Simulation summary

| Formula | Symmetry | System | Functional | Result | experiment |
|---|---|---|---|---|---|
| Pb2OIF | Cmme | - | vdW-DF3-opt2 | density 8.07 g/cm³; energy above competing phases -45 meV/atom | - |
| AuLaMn2O12Te2 | P-1, #2 | - | r²SCAN+U | density 6.07 g/cm³; energy above competing phases 29 meV/atom | - |
| sodium metaniobate | P2/c, #13 | - | r2SCAN | density 3.99 g/cm³; cohesive energy 5.89 eV/atom | NaNbO3 (lueshite, Pbcm): density 4.44 g/cm³ |
| CsScSeTe | P-3m1, #164 | - | r²SCAN+rVV10 | density 4.99 g/cm³; energy above competing phases 19 meV/atom; cohesive energy 4.19 eV/atom | - |
| CrN2 | P63/mmc | - | r2SCAN | density 5.69 g/cm³; energy above competing phases 248 meV/atom | - |
| Ga2Os5Si6 | I4122, #98 | - | r²SCAN+rVV10 | density 11.53 g/cm³; cohesive energy 6.40 eV/atom | - |
| Al6Mo8ReN18 | Amm2 | - | r2SCAN | density 7.12 g/cm³; energy above competing phases 23 meV/atom; cohesive energy 5.77 eV/atom; states at Fermi level 0.02 per eV per atom | - |
| CsIn2GaSb2Te2 | I-4m2 | - | r²SCAN+rVV10 | density 5.43 g/cm³; energy above competing phases 30 meV/atom; cohesive energy 3.00 eV/atom | - |
| GeSc2Se4 | Fd-3m, #227 | no spin | r²SCAN+rVV10 | density 4.46 g/cm³; cohesive energy 4.71 eV/atom | - |
| vanadium diboride | I41/amd, #141 | - | r2SCAN | density 5.18 g/cm³; energy above competing phases 15 meV/atom; cohesive energy 6.44 eV/atom; states at Fermi level 0.45 per eV per atom | VB2 (P6/mmm): density 5.05 g/cm³, cohesive energy 438.2 kcal/mol, or 6.334 eV per atom (derived from formation enthalpy at 298 K) |
| TeSeO4 | P21 | - | r²SCAN+rVV10 | density 5.32 g/cm³; cohesive energy 3.68 eV/atom | TeSeO4 (Cc): density 4.927 g/cm³ (X-ray diffraction) |
| Mg26O25 | P4/mmm | - | r2SCAN | density 3.53 g/cm³; energy above competing phases 22 meV/atom; cohesive energy 5.16 eV/atom; states at Fermi level 0.01 per eV per atom | - |
| O12Pb2PtSn3 | Cmmm, #65 | - | r²SCAN+rVV10 | density 8.60 g/cm³; cohesive energy 4.58 eV/atom | - |
| GaMo2Si5W | P1, #1 | - | r2SCAN | density 7.95 g/cm³; energy above competing phases 33 meV/atom; cohesive energy 5.39 eV/atom; states at Fermi level 0.27 per eV per atom | - |
| beta-diarsenic tritelluride | R-3m, #166 | - | r²SCAN+rVV10 | density 6.24 g/cm³; energy above competing phases 17 meV/atom; cohesive energy 2.72 eV/atom | As2Te3 (C2/m): cohesive energy 2.64 eV per atom (heats of formation); As2Te3 (monoclinic, C2/m): density 6.25 g/cm³ |
| hexagonal neodymium sesquioxide | - | - | HSE06 | density 7.25 g/cm³; energy above competing phases 27 meV/atom | density 7.24 g/cm³ (hexagonal, 298 K) |
| C2TaW | P63/mmc, #194 | - | r2SCAN | density 14.69 g/cm³; energy above competing phases 228 meV/atom; cohesive energy 7.99 eV/atom; states at Fermi level 0.32 per eV per atom | - |
| Al6CaY2 | I41/amd, #141 | - | r2SCAN | density 3.43 g/cm³; energy above competing phases 11 meV/atom; cohesive energy 4.04 eV/atom; states at Fermi level 0.59 per eV per atom | - |
| B18Si4Ta14Ti2W | Cmmm, #65 | - | r2SCAN | density 12.05 g/cm³; energy above competing phases 35 meV/atom; cohesive energy 7.44 eV/atom; states at Fermi level 0.19 per eV per atom | - |
| Cu8S6Sn | Pmn21, #31 | - | r2SCAN | density 4.92 g/cm³; energy above competing phases 122 meV/atom; cohesive energy 3.67 eV/atom | - |
| CuHg2ITe2 | Cmc21, #36 | - | r²SCAN+rVV10 | density 7.23 g/cm³; energy above competing phases 39 meV/atom; cohesive energy 2.19 eV/atom | - |
| BiDy3O8Rb4 | P63/mmc, #194 | - | HSE06 | density 6.96 g/cm³; energy above competing phases 55 meV/atom | - |
| AgGe23O47 | Pm, #6 | - | r2SCAN | density 6.19 g/cm³; energy above competing phases 47 meV/atom; cohesive energy 4.90 eV/atom | - |
| CsGe3Rh4 | R-3m, #166 | - | r²SCAN+rVV10 | density 7.59 g/cm³; energy above competing phases 155 meV/atom; cohesive energy 4.86 eV/atom; states at Fermi level 0.52 per eV per atom | - |